Computed values

| Compound | Space group | Method | Computed bandgap energy [eV] |
|---|---|---|---|
| δ-aluminium oxyhydroxide | Pmn21, No. 31 | HSE06 | 7.90 |